DFT results

KMgWNbO6 in F-43m
functional: r2SCAN meta-GGA
mean atomic volume: 12.4 A^3/atom

triclinic TiGeSi2N4O2 in P1, +1% uniaxial strain parallel to [010]
functional: DFT (PBE)
mean atomic volume: 13.9 A^3/atom